We ran r2SCAN+rVV10 on a free-standing (011) film of 8 cation layers cut from polar orthorhombic (Pca21) Hf0.5Zr0.5O2 (polar axis c, Hf and Zr in alternate planes, in-plane lattice relaxed, with areas as cut, with 1 × (OH⁻ added on the positive face and H⁺ added on the negative face) per 37 Å² cell) (remark: not checked against measurements; sensitive to the arrangement of H; the k-mesh can miss a band edge) and found that its IE (positive polar face) is 7.13 eV, its IP (P⁻ surface) is 6.13 eV, its electron affinity of the positive polar surface is 2.88 eV, its electron affinity of the negative polar surface is 1.88 eV and its calculated VBM–CBM gap (counting any surface states) is 4.25 eV.
We ran one-shot HSE06 on r2SCAN+rVV10 orbitals and geometries on an m-ZrO<sub>2</sub> (001) slab in vacuum (P21/c, 6 cation layers) (2×1 in-plane supercell, unpassivated) (remark: not checked against measurements; the k-mesh can miss a band edge) and found that its mean IE of the two faces is 8.86 eV, its electron affinity χ (two-surface average) is 3.37 eV and its calculated VBM–CBM gap (counting any surface states) is 5.50 eV.
We ran one-shot HSE06 on r2SCAN+rVV10 orbitals and geometries on a T-phase (P42/nmc) HfO<sub>2</sub> (110) film with 8 layers of metal ions and vacuum on both sides (indices based on a 3.6 × 3.6 × 5.2 Å unit cell, F substituted for 2 O per 26 Å² on each face, 2 F per O removed) (remark: this method missed its lab check; it may have no barrier to the lower form; only metastable; the k-mesh can miss a band edge) and found that its ionization energy from the bulk VBM at the surface with the higher vacuum level is 8.90 eV and its ionization energy (IE) from the bulk VBM to the lower of the two faces' vacuum levels is 8.87 eV.